First-principles data

When the oxidation by aqueous H₂SO₅ of the Si-Si bond at a (100)-like SiHF-Si edge site of the H-terminated Si10 cage model of silicon (3 additional explicit water molecules, 1 M preassociated etchant, stepwise oxidation) is calculated with ωB97M-V/C-PCM//B3LYP-D4 (remark: this method missed its lab check), the activation free energy at 25 °C (largest rise from the reactants or any earlier minimum) is 113.8 kJ mol⁻¹ and the common logarithm of the transition-state theory (TST) rate per bond per second with 1 molar pre-associated etchant at 25 °C is -7.1.

We ran rev-vdW-DF2 on the elementary step Ru(C2H5)Cp(CO)2* → Ru(CH3CH)Cp(CO)2* + H* on the Ru(0001) surface precovered with 7.5 CO species per nm² (periodic surface cell of 1.59 square nanometres) and found that its d(C–H) at the transition state for the bond being cleaved is 1.38 Å, its imaginary frequency of the transition state (magnitude, rigid slab) is 255 cm⁻¹, its net Bader charge of the adsorbate at the transition state is -0.38 e and its ΔZPE‡ (forward) is -0.13 eV.

We ran transition-state theory with Eckart tunneling on PW6B95-D3(BJ)//ωB97X-D3(BJ) on the protonolysis reaction SiF(OCH₃)₃(g) + HF(g) → SiF₂(OCH₃)₂(g) + CH₃OH(g) (remark: the same calculation in ωB97M-V missed its lab check on rates) and found that its log₁₀ of the second-order rate constant (cm³ molecule⁻¹ s⁻¹) in the infinite-pressure limit at 100 °C is -20.8, its log₁₀ of the second-order rate constant (cm³ molecule⁻¹ s⁻¹) in the infinite-pressure limit at 200 °C is -19.2, its log₁₀ of the second-order rate constant (cm³ molecule⁻¹ s⁻¹) in the infinite-pressure limit at 300 °C is -18.2 and its log₁₀ of the second-order rate constant (cm³ molecule⁻¹ s⁻¹) in the infinite-pressure limit at 400 °C is -17.4.

We ran HISS on O vacancy with added F near the amorphous Al₂O₃/amorphous SiO₂ interface (at a depth of 5.2 Å in amorphous Al₂O₃ from interface 1) (remark: one site in one model; a nearby site is lower; a lower state of another sort isn't counted; includes a wider rearrangement of the stack; a lower structure may be missing; not checked against measurements) and found that its DFT reaction energy of passivation against F₂ molecules, EF at mid-gap in amorphous Al₂O₃ (negative values exothermic) is -5.19 eV and its reaction energy of passivation by HF with release of 1/2 H₂, Fermi level at midgap of amorphous Al₂O₃ (negative = exothermic) is -2.15 eV.

We ran HSE06 on r2SCAN+rVV10 geometries on ZB GaN containing 12.5% magnesium and 4.17% tungsten (cation basis) (unstressed, disorder represented by a single Ga₄₀Mg₆W₂N₄₈ quasirandom cell) (remark: not checked against measurements) and found that its ΔE_VBM with respect to the wurtzite phase (aligned at anion sites) is 0.18 eV and its lowest unoccupied level relative to that of the wurtzite phase, aligned at the anions is -0.18 eV.

We ran rev-vdW-DF2 on a bilayer of HfSSe (S-Hf-Se from the bottom) in AbC CbA stacking (stacking listed bottom to top, anions in uppercase) (remark: not checked against measurements; sensitive to the choice of valence shells) and found that its energy referenced to the AbC AcB stacking order is 60.32 meV per unit cell and its vdW gap d_vdW (atomic plane to atomic plane) is 3.566 Å.

We ran r2SCAN ΔSCF on r2SCAN+rVV10 geometries on a surface Cu atom (bonded to 8 Cu, and to Br of the adsorbate; level with the adsorbate-free surface's top heavy atom; one of 4 alike) beside reacted HBr (split into Br (on Cu) and H (on Cu)) on clean (100) surface of copper (surface coverage 0.99 nm⁻²) (remark: other products may be lower) and found that its Cu 2p3/2 binding energy (referenced to the Fermi level, calibrated to one measured line) is 932.54 eV, its Cu 2p3/2 relative binding energy (substrate line set to zero) is -0.26 eV, its Cu 2p3/2 initial-state shift vs. the substrate line is -0.56 eV and its relaxation contribution to the Cu 2p3/2 chemical shift with respect to the substrate peak is 0.30 eV.

We ran optB86b-vdW on a bilayer of α-In2Se3-type Al2Te3 (fourfold side up) on α-In2Se3-type Al2Te3 (fourfold side down) sliding from AbBcA BcAaB to AbBcA CaBbC stacking (stacking listed bottom to top, anions in uppercase) (remark: not checked against measurements; sensitive to the choice of valence shells) and found that its interlayer binding energy (in AbBcA BcAaB stacking) is 20.35 meV/Å² and its peak interlayer shear stress (out of AbBcA BcAaB stacking) is 388 MPa.

When the reaction Ti(CH3)2Cp2* + H* → Ti(CH3)2(Cp)* + CpH* on Si/Ti-terminated C54-TiSi2(131) (axes a < b < c) is calculated with rev-vdW-DF2 (remark: this method missed its lab check; the path may rise further; only an estimate, as no saddle converged), the barrier height from the separately adsorbed reactants is 0.51 eV.

When diffusion of the interstitial H along the Σ5 (310)[001] symmetric tilt grain boundary in diamond-cubic Si (charge -1) is calculated with r2SCAN (remark: not checked against measurements; no finite-size charge correction; a filled level lies in the conduction band, so the defect's own charge may not be the cell's), the diffusion barrier along [1-30] is 0.88 eV and the minimum migration barrier over directions, relative to the bulk value is 0.11 eV.

We ran r2SCAN+rVV10 on rescaled PBEsol geometries on atomic fluorine adsorbed on the (111) surface of iridium (Fm-3m) (unreconstructed vicinal (332), close-packed B-type steps (triangular microfacet), terrace width 12.5 Å, one F per 8.1 Å of step length, F at a step site bound to 1 step-edge Ir) (remark: not checked against measurements) and found that its energy relative to the most stable terrace site is -0.50 eV.

We ran HSE06 + transition-state theory with r2SCAN prefactors on interstitial H in amorphous In-W-Zn-O with an In:W:Zn atomic ratio of 3:1:2 (155-atom supercell, sample 3) (remark: a learned potential made the glass; the activation energy is too high, to judge by measurements on In-Ga-Zn oxides) and found that its activation energy of diffusion for the defect in the +1 charge state, 100–400 °C is 1.27 eV and its lg(D0 / cm² s⁻¹), charge state +1, Arrhenius fit over 100–400 °C is -1.2.